Computed values

* La₂O₂Te [I4/mmm]: r2SCAN+rVV10 crystallographic density Dx 6.57 g/cm^3, decomposition energy (negative if stable) -220 meV per atom, cohesive energy 6.67 eV per atom
* IrThBr [P4/nmm]: r2SCAN+rVV10 volume per atom 24.9 Å3/atom
* CuLa₂TlSe₄ [Cmcm]: r2SCAN meta-GGA ΔEf -1.60 eV per atom
* Cu₂IO₆ [P4₂/mnm]: r2SCAN meta-GGA crystallographic density Dx 6.16 g/cm^3, decomposition energy (negative if stable) 20 meV per atom, cohesive energy 3.34 eV per atom, total density of states (TDOS) at EF 0.25 per eV per atom
* Be₂GdSi₂ [I4/mmm]: r2SCAN meta-GGA crystallographic density Dx 5.16 g/cm^3, cohesive energy 4.53 eV per atom, total density of states (TDOS) at EF 0.291 per eV per atom
* FeF₃ [C222₁]: r2SCAN+U largest atom-resolved magnetic moment 3.86 μ_B, magnetisation μ0M 0.00 T, lowest energy among non-FM spin configurations, referenced to FM -96 meV per magnetic atom [experiment: FeF3 (R-3c): saturation magnetisation = 0.00402 T (300 K, weak ferromagnetic moment); FeF3 (pyrochlore, Fd-3m): ordered moment = 3.32 μB (for Fe, neutron diffraction)]
* Fe₃La₄O₁₂ [C2]: r2SCAN+U calculated smallest direct band-gap energy Eg,dir 0.59 eV
* Sc₂Sb [P4/nmm]: r2SCAN meta-GGA crystallographic density Dx 5.04 g/cm^3, decomposition energy (negative if stable) -34 meV per atom, cohesive energy 4.43 eV per atom, total density of states (TDOS) at EF 0.62 per eV per atom